First-principles data

HSE06@PBE run on MgCdZn2O4 (Pm), -0.8% biaxial strain in the (001) plane finished: calculated VBM–CBM gap = 2.26 eV
PBE run on LaScAl2O6 (P4/mmm) finished: cell parameter a = 3.740 Å, lattice parameter c = 7.470 Å, density = 5.305 g/cm³, ⟨dNN⟩ = 2.005 Å, shortest O–neighbor distance in the first coordination shell = 1.804 Å, maximum distance from O to its first-shell neighbors = 1.931 Å
PBE run on Pb2WReO6 (Fm-3m) finished: net magnetization = 0.08 μB/atom
revPBE run on NbRu2Al (P4/mmm) (remark: without LO-TO splitting) finished: highest Γ-point phonon frequency = 366 cm⁻¹
PBE+D3(BJ)-ATM+SOC run on GeSSe, nanosheet, +2% biaxial strain in its plane (remark: doubtful) finished: CBM depth below vacuum = 5.98 eV
MACE-MPA-0 (machine-learned potential) run on NbWAl10 (P312), +1% biaxial strain in the (0001) plane finished: mean atomic volume = 15.6 Å³/atom
MACE-MPA-0 (machine-learned potential) run on CoCu (R-3m) finished: K0 = 175 GPa
PBE run on V2TaTiC4 (P2/c), -1.5% biaxial strain in the (100) plane (remark: doubtful) finished: strain energy = 8.625 meV per atom
r2SCAN run on Si3C (R3m), -3% uniaxial strain along [0001] finished: electronic DOS in a window of about ±0.2 eV centered on the Fermi energy = 0.131 states/eV per atom, uniaxial stress σ (positive in tension) = -9.048 GPa
PBEsol run on ordered In0.75Ga0.25N (Pm) (remark: doubtful: it relaxed to a cell whose proportions differ from the given one's by over 8%) finished: total energy minus that of the Cm configuration in which 42% of pairs are unlike = -6.613 meV per atom
PBE run on BaSr2Ru3O9 (P4/mmm), -2% uniaxial strain along [100] finished: electronic DOS in a window of about ±0.4 eV centered on the Fermi energy = 0.547 states/eV per atom, spin polarization near EF = -3.66 %, maximum local spin moment = 1.393 μ_B
r²SCAN+D3(BJ)-ATM run on CTi3O8 (R3m) (remark: doubtful: it includes the strain energy of another functional's geometry) finished: formation enthalpy = -2.55 eV/atom